{"compound": "Ba4YMg5", "space_group": "P4/mmm", "method": "DFT-r2SCAN", "nearest neighbours (Mg–Mg) [Å]": 3.26, "nearest neighbours (Y–Mg) [Å]": 3.37, "nearest neighbours (Ba–Mg) [Å]": 3.75}
{"compound": "monoclinic Sr2SnGe", "space_group": "P2_1/m", "method": "DFT-r2SCAN", "absorption of a small sphere in water (400 to 700 nm) [μm²/μm³]": 10, "absorption of a small sphere in water (700 to 1350 nm) [μm²/μm³]": 5.2}
{"compound": "AlNS2Cl4", "space_group": "Pnma", "method": "r²SCAN+rVV10 shifted to the HSE06 gap", "refractive index at long wavelengths": 2.04, "electronic permittivity": 4.15, "refractive index at 589 nm": 2.25, "birefringence at long wavelengths": 0.866, "birefringence at 589 nm": 1.236, "onset of direct absorption at 1 per μm [eV]": 3.11}
{"compound": "orthorhombic Y6Ag5In", "space_group": "Cmmm", "method": "DFT-r2SCAN", "field gradient Vzz (In) [×10²¹ V/m²]": -2.69, "field gradient's asymmetry (In)": 0.37, "quadrupole coupling size (In) [MHz]": 50.2, "highest NQR line (In) [MHz]": 8.28}
{"compound": "rhombohedral KCrSe2", "space_group": "R3m", "method": "r²SCAN shifted to the HSE06 gap", "theoretical onset above band gap [eV]": 0.53, "onset of direct absorption at 10 per μm [eV]": 2.36, "direct absorption at 589 nm [per μm]": 0.00, "efficiency of an ideal solar cell 0.5 μm thick by direct absorption [%]": 13.9}
{"compound": "tetragonal Ru2ZnGa2", "space_group": "P4/mbm", "method": "DFT-r2SCAN", "electrons per atom (filled shells, Ga 4p)": 2.1, "band centre from the Fermi level (filled shells, Ga 4p) [eV]": -3.73}
{"compound": "hexagonal Ca2Mo3O8", "space_group": "P6_3mc", "method": "r²SCAN+U", "electron density of states mass [m_e]": 26, "effective density of conduction states at 300 K [per cm³]": 3.3e+21, "distance to the next conduction band of its spin [eV]": 0.00, "hole mass [m_e]": 14, "hole density of states mass [m_e]": 14, "effective density of valence states at 300 K [per cm³]": 1.3e+21}
{"compound": "trigonal BaAlPbH", "space_group": "P3m1", "method": "r²SCAN+rVV10", "theoretical least direct gap with spin-orbit coupling [eV]": 0.32}